crystal, symmetry, system, theory, remark, highest phonon wavenumber at q = 0 (without LO–TO splitting) [cm-1]
ZrHf2SSe5, P3m1, -0.5% uniaxial strain along [11-20], rVV10, without LO-TO splitting, 301
Ga4B2As3Sb3, No. 156, "biaxial ε∥ = +0.5%, (0001) plane", GGA-PBEsol, without LO-TO splitting, 625
Cu2SiCl6, R3, -, rVV10, without LO-TO splitting, 352
PdO2, P-3m1, -, r2SCAN+D3(BJ), without LO-TO splitting, 590
Pb6SiO8, No. 216, -, GGA-PBEsol, without LO-TO splitting, 813
Ca6Se3O2, C2/m, -1% biaxial strain in the (001) plane, GGA-PBEsol, without LO-TO splitting, 308
Ti3Mo2Si2C7, R3m, -, SevenNet-0 (machine-learned potential), without LO-TO splitting, 776
Tl2BiOF5, No. 107, same cell size and shape as Cs2BiOF5, r²SCAN, without LO-TO splitting, 671